Calculated properties

HSE predicts that the (001) surface of CoGa2Al6 (Immm) (12.5 Å film) has a calculated band gap of 0.00 eV.
HSE gives a neutral As monovacancy (site 2 of 7) in In7AlPAs7 (Pmm2, orthorhombic) (calculated in a cell of 32 atoms) (remark: doubtful) a net spin moment of the cell of 0.000 μB and a largest spin moment on one atom of 0.001 μB.
r²SCAN predicts that the (11-20) TiTaC surface (P3m1, trigonal) (7.6 Å thick film) has a work function of 3.33 eV.
HISS predicts that the (110) MnRh2Ga surface (Fm-3m, cubic) (4.2 Å thick film) (remark: doubtful: it includes the strain energy of another functional's geometry) has a surface energy of 1.92 J/m2.
HISS gives the (11-20) MgCd2ZnS4 surface (R3m, rhombohedral) (6.0 Å thick film) an ionization energy of 6.98 eV.
r²SCAN predicts that a Sb-on-Te substitution (next to 1 Ga and 2 In) in a sheet of In2Ga4Te3S3 (with 16.7% antimony) (remark: doubtful) has a net spin moment of the cell of 0.333 μB and a largest spin moment on one atom of 0.047 μB.
GGA-PBEsol predicts that the (110) surface of Ag2BiSbSe4 (Imma) (11.4 Å film) has an ionization energy of 4.51 eV.
HSE12 predicts that silicon monotelluride (SiTe) (Cmc21, orthorhombic) has a calculated widest gap near the Fermi level of 1.210 eV and a calculated gap between filled and empty levels of 1.210 eV. Experimentally, SiTe (amorphous) has an optical gap of 1.24 eV (mobility edge to mobility edge transition, pump-probe reflectivity).
HSE12s predicts that RhHg2 (P4/mmm, tetragonal) has a density of states within about 0.4 eV of the Fermi level of 0.281 states/eV per atom.
HSE gives Nb3MoRu2 (Cmmm, orthorhombic) a calculated band gap of 0.00 eV.
r²SCAN gives a neutral Hf monovacancy (site 4 of 4) in ordered HfSe1.75Te0.25 (P3m1, trigonal) (calculated in a cell of 36 atoms) a density of states within about 0.4 eV of the Fermi level of 0.294 states/eV per atom.
GGA-PBEsol predicts that a neutral B monovacancy (site 3 of 8) in Co7NiB8 (Pm, monoclinic) (relative to the pure elements, supercell of 32 atoms) has a defect formation energy of 1.26 eV.
GGA-PBEsol predicts that FeCo2PdB4 (P-1, triclinic) has a volume of 8.2 Å³/atom.
r²SCAN gives the (100) surface of TiTaMo4 (Cmmm) (4.4 Å film) a surface energy of 2.89 J/m2.
HSE gives a Ge-on-N substitution in AgCNS (Pnnm, orthorhombic) (1 out of 8) a lattice constant a of 7.432 Å, a lattice constant b of 11.78 Å, a lattice constant c of 4.213 Å, a mean distance from the doped site to its nearest neighbour of 1.785 Å and a change in volume per atom of 4.617 %.
GGA-PBEsol gives Ni substituting for Ru in Ba2RuIrGa6 (Fm-3m) (1 in 4) (remark: doubtful) a substitution energy of 0.46 eV.
rev-vdW-DF2 gives a neutral Ca vacancy (next to 10 Al and 3 Pd) in Ca2PdCuAl4 (Amm2) (32-atom cell) a density of states within about 0.4 eV of the Fermi level of 0.413 states/eV per atom.
WC predicts that HfZrO (P3m1, trigonal) has a density of states within about 0.2 eV of the Fermi level of 0.272 states/eV per atom and a mean Fermi velocity of 5.709 10⁵ m/s.
N12 gives neutral interstitial O in K4Ta3NbO12 (Im-3m, cubic) (relative to the pure elements, supercell of 40 atoms) (remark: doubtful: it includes the strain energy of another functional's geometry) a defect formation energy of 1.85 eV.
optB88-vdW predicts that an As-on-Ge substitution in TiRuGe (Pnma, orthorhombic) (1 out of 8) has a density of states within about 0.4 eV of the Fermi level of 0.608 states/eV per atom.
MACE-MPA-0 (machine-learned potential) gives neutral interstitial Bi in CaLa2CoBi (P4/mmm, tetragonal) (relative to the pure elements, supercell of 30 atoms) a defect formation energy of 1.34 eV.
PET-OMAD-S (machine-learned potential) gives a neutral Al monovacancy (3-fold site) in PtAl3 (Cmcm, orthorhombic) (Al-rich limit, 32-atom supercell) a defect formation energy of 1.33 eV.
HSE gives ThTlTe2Br (P21/m, monoclinic) a volume of 40.8 Å³/atom.
r²SCAN predicts that ScRhAs (Pnma, orthorhombic) has a density of states within about 0.4 eV of the Fermi level of 0.578 states/eV per atom.
HSE12s gives the (0001) Ru6Pt surface (R-3m, rhombohedral) (15.4 Å thick film) a work function of 5.05 eV.
GGA-PBEsol predicts that Hf12CoPt3 (Fm-3, cubic) has a calculated band gap of 0.00 eV.
HSE predicts that the (010) surface of SrCuInSe3 (P21/m) (4.0 Å film) has an ionization energy of 5.80 eV.
HSE gives Zr3O2 (R-3c, rhombohedral) a density of states within about 0.2 eV of the Fermi level of 0.133 states/eV per atom.
SCAN predicts that SrGeV2O8 (C2/m, monoclinic) has a calculated band gap of 3.41 eV.
PET-MAD-S 1.6+D3(BJ) (machine-learned potential) gives HfSn4SSe9 (Cm) a shear modulus (Hill average) of 19.13 GPa, a Young's modulus (Hill average) of 48.39 GPa and a Poisson's ratio (Hill average) of 0.265.
EAM (force field) predicts that the (11-20) surface of FeCo3Ni2 (P3m1) (6.1 Å film) has a surface energy of 2.12 J/m2.
r²SCAN predicts that Ca4HfPtO8 (P2/m, monoclinic) has a volume of 12.9 Å³/atom.